crystal & symmetry & case & theory & remark & result \\
\hline
CHC on the (0001) surface of ruthenium precovered with 7.9 CO species per nm² & - & 1.02 nm² cell & RPBE//rev-vdW-DF2 & the same calculation in rev-vdW-DF2 missed its lab check on clean surfaces & ΔEf [CH₄(g)/H₂(g) reference] 3.73 eV; adsorption energy relative to that on the clean surface (positive = destabilized) 1.15 eV \\
bare monoclinic ZrO2(-111) & - & etch step *OH + *OH → *O + H2O(g) (H2O forming from OH and a neighbouring OH; once the site has reacted with 2 HBr), 1.33 nm² cell & ωB97M-V//r²SCAN+rVV10 & not checked against measurements; other bonds change too; the initial surface may have a lower form & ΔEr to the separated products at the best site found 1.37 eV \\
Al adatom on the P21/m AuAl(101̄) slab terminated by a plane of Al and Au atoms & - & ideal cut, lowest-energy termination, cell with β = 92° & DFT-PBEsol & not checked against measurements; may depend on the cell's size; this ideal face wouldn't be stable in equilibrium & ΔEf^eff vs. stoichiometric bulk at 300 °C -0.20 eV \\
Si(111):H with one H per top Si & - & etch step (*Si)3SiF + H2O(g) → (*Si)2SiF(OH) + *SiH (H2O breaking the Si-Si back bond), 1.15 nm² cell & rev-vdW-DF2//r²SCAN+rVV10 & r2SCAN+rVV10 missed its lab check on barriers & activation energy from the adsorbed state 1.65 eV; transition state energy with respect to the separated reactants 1.46 eV; activation energy of the reverse reaction 1.61 eV \\
α-cristobalite SiO2(101) with 4.9 single silanols per nm² & - & band of the antisymmetric C-H stretch of CH2 bonded to two C (one mode per cell) at the reacting site after the step O-H* + Ru(EtCp)(dmpd) → O-Ru(EtCp)* + Hdmpd (dmpd = 2,4-dimethylpentadienyl), 1.6 nm² cell & rev-vdW-DF2 & not checked against measurements; the product may have lower forms & IR intensity per cell with the field normal to the surface 0.3 km/mol \\
cubic aluminium & #225 & Ru_Al-O_i pair, 108-site supercell, 4.35 Å apart, sharing 1 host neighbour, O beside 4 Al & DFT-r2SCAN & not checked against measurements; may not be converged with the k-mesh & pair binding energy (positive when binding is favorable) 0.001 eV \\
AlN in the sodium chloride structure with Ca occupying 18.8% of the cation positions and 6.25% of the N positions left vacant to balance the charge & - & stress-free, one quasi-random Al39Ca9N45 cell & r²SCAN+rVV10 & - & volume per cation 19.44 Å³ \\
an uncharged 180° domain wall in an NbOI2-type monolayer of NbOI2 & - & at +4% strain along the metal-oxygen chain axis with the other axis held, started within a pair of chains, two walls per 2 cells & r²SCAN+rVV10 & not checked against measurements; the wall may be at a saddle, and functionals differ widely & domain wall energy (negative if stripe domains are favored) 2.44 meV/Å; maximum polar displacement within a domain as a fraction of the single-domain value 0.99 \\
polar o-phase (Pca21) Hf₀.₅Zr₀.₅O₂ (001) film with 8 layers of metal ions and vacuum on both sides & - & polar axis c, Hf and Zr in alternate planes, with 2 H2O taken up on each face per 26 Å² cell, faces named by its polarization as cut & one-shot HSE06 on r²SCAN+rVV10 orbitals and geometries & not checked against measurements; the film left that phase as it relaxed, and what it became depends on the search & surface excess energy per unit area relative to the parent crystal and gaseous H₂O at 0 K, averaged over both sides -0.190 J/m²; E − E_ref (ref.: bulk monoclinic P21/c with isolated H₂O at 0 K) 27.6 meV per cation \\
Si dangling bond (backed by three N) near the interface of SiO2 on Si3N4 & - & 6.8 Å into the amorphous Si3N4 from interface 1 & TASK & one site in one model; a lower state of another sort isn't counted; the same calculation in HSE06 missed its lab check & E(+1/-1) − EV, with EV of amorphous Si₃N₄ 3.20 eV \\
3-layer stack of GaS in AbbA BccB AbbA stacking & - & sites lettered from the bottom, anions in capitals & DFT (LDA) & not checked against measurements & difference in mean electrostatic potential at the atomic sites (layer 2 minus layer 1, counted from the bottom) -18.9 mV; difference in mean electrostatic potential at the atomic sites (layer 3 minus layer 2, counted from the bottom) 18.9 mV \\
F on Se's site in free-standing monolayer PdSe2 (pentagonal) & - & - & dielectric-dependent range-separated hybrid r²SCAN & a charge is only barely stable & q at EF = E_VBM + Eg/2 0.00 e; highest thermodynamically stable charge state 1 e; minimum stable defect charge q_min -1 e \\
scission of the Si-N bond of Si(NH₂)F₂-NHSiH₃ (a Si3N4 model cluster) by OH⁻ in aqueous solution & - & 3 further explicit waters, etchant at 1 mol/L, associative path & ωB97M-V/C-PCM//B3LYP-D4 & this method missed its lab check & G(reactant complex) − G(separated reactants) at 25 °C 26.7 kJ/mol; Gibbs free energy of the first transition state (Si-O bond formation and H transfer) relative to the separated reactants at 25 °C 41.2 kJ/mol; free energy of intermediate 1 (adduct) at 25 °C with respect to the separated reactants -47.2 kJ/mol; Gibbs free energy change from the isolated reactants to the second transition state (hydrogen transfer) at 25 °C 4.6 kJ/mol; Gibbs free energy of the second intermediate (adduct) relative to the separated reactants at 25 °C 2.7 kJ/mol; ΔG(isolated reactants → TS3) at 25 °C with Si-N bond breaking and H transfer in TS3 5.9 kJ/mol \\
chlorinated monoclinic HfO2(-111), with 2.3 terminal Cl and 6.9 bridging Cl per nm² & - & reaction Cl* + BuSH → SBu* + HCl (BuSH = butanethiol), 1.31 nm² cell, gas at 10 Pa & transition-state theory on optB88-vdW//r²SCAN+rVV10 & not checked against measurements; includes the strain of a crowded layer & Arrhenius activation energy for desorption of the gaseous product at 250 °C 0.31 eV; lg(k_des/s⁻¹) for gaseous product desorption, T = 250 °C 11.7 \\
amorphous In-Ga-Zn oxide (In:Ga:Zn = 2:1:1) & - & O atom (bonded to 2 In and 2 Zn; to 2 In and 1 Zn without the defect; 2.94 Å from the defect) at an O vacancy (charge 0; the missing O was bonded to 2 In and 1 Ga; nearest metals Ga at 1.6 Å, In at 1.9 Å, In at 2.6 Å, Zn at 2.7 Å and Zn at 2.9 Å) & HSE06 on r²SCAN geometries & such values missed their lab check; a learned potential made the glass & ¹⁷O quadrupole coupling constant (C_Q) 3.06 MHz \\
Ti-doped t-HfO₂ (P42/nmc, 18.8% Ti on cation sites) & - & stress-free, one quasi-random Hf26Ti6O64 cell & DFT (LDA) & the same calculation in r2SCAN+rVV10 missed its lab check; the tetragonal cell is distorted, and is tetragonal only on average & ΔE relative to the polar Pca2_1 phase 35.3 meV per formula unit \\